DFT results

C12H16N4NiO4S in C2/c | r2SCAN+rVV10 | opposite-spin valence band edge below the VBM 0.33 eV | opposite-spin conduction band edge above the CBM 0.70 eV
Cs2PuB2O7 in C2/c | r2SCAN+U | opposite-spin valence band edge below the VBM 0.04 eV | opposite-spin conduction band edge above the CBM 0.56 eV